DFT results

PET-OMAD-S (machine-learned potential) run on Al7As2N2P3 (R3m, no. 160) finished: bulk modulus K = 91 GPa
r2SCAN meta-GGA run on K2PdS2 (Pbam) finished: bulk modulus K = 37 GPa
MACE-MPA-0 (machine-learned potential) run on NbSi8Ta6Zr3 (P1, no. 1) finished: bulk modulus K = 193 GPa
SevenNet-l3i5+D3(BJ) (machine-learned potential) run on Al2BaO6Zr (R-3, no. 148) finished: bulk modulus K = 105 GPa
SOGGA run on AlAuPd2 (P4/mmm, no. 123) finished: bulk modulus K = 187 GPa
PET-OMAD-S (machine-learned potential) run on GaNaS2 (I-42d, no. 122) finished: bulk modulus K = 35 GPa
PET-OMat-S (machine-learned potential) run on Cd3Mg3S2Te4 (P3m1) finished: bulk modulus K = 39 GPa
DFT (PBEsol) run on Hf2OsPdP2 (P-4m2) finished: bulk modulus K = 174 GPa
AM05 run on AgLiP2Sr2 (P-6m2, no. 187), in the LiBa2AgP2 lattice finished: bulk modulus K = 32 GPa
EAM (force field) run on AuMoPt (Cmmm, no. 65), in the MoPdPt lattice finished: bulk modulus K = 219 GPa
SevenNet-0 (machine-learned potential) run on Co5Ni4Pt (P3m1, no. 156) finished: bulk modulus K = 205 GPa
r2SCAN meta-GGA run on Ag2InSc3 (P4/mmm, no. 123) finished: bulk modulus K = 83 GPa
PET-OMat-S (machine-learned potential) run on Co3CuTi8 (C222, no. 21) finished: bulk modulus K = 128 GPa
r2SCAN meta-GGA run on ordered TiSi0.5Ge0.5O4 (I-4m2, no. 119) finished: bulk modulus K = 237 GPa
SevenNet-0 (machine-learned potential) run on Ir2Ta (Pnma, no. 62) finished: bulk modulus K = 287 GPa
DFT (PBEsol) run on CdLa6SiZn4 (Cmmm, no. 65) finished: bulk modulus K = 54 GPa
r2SCAN meta-GGA run on BiFrKNa (P-3m1, no. 164) finished: bulk modulus K = 11 GPa
PET-OMat-S (machine-learned potential) run on Ag2Gd2In (P4/mbm, no. 127), in the Gd2Ni2In lattice finished: bulk modulus K = 118 GPa
MACE-MPA-0 (machine-learned potential) run on Hg3Mg2O6Zn (C2/m, no. 12) finished: bulk modulus K = 89 GPa
DFT (PBEsol) run on CuPt2Zn (Pmmm, no. 47) finished: bulk modulus K = 214 GPa
r2SCAN meta-GGA run on Ni (R-3m, no. 166) finished: bulk modulus K = 215 GPa [measured: Ni (Fm-3m): bulk modulus 190 GPa (polycrystal, 300 K)]
r2SCAN+D3(BJ) run on S5TeW2Zr (P3m1, no. 156) finished: bulk modulus K = 52 GPa
PET-MAD-S 1.6 (machine-learned potential) run on Ti5Zn2Al (I4/mmm) finished: bulk modulus K = 107 GPa
PET-OMat-S (machine-learned potential) run on Cr4Cd2CAs (P-3m1) (remark: not the ground state; doubtful: it relaxed to a cell whose proportions differ from the given one's by over 8%) finished: bulk modulus K = 65 GPa